crystal, space group, functional, remark, hole eff. mass (directional harmonic avg.) [m_0]
NaNCO, #8, LDA+U, doubtful, 2.518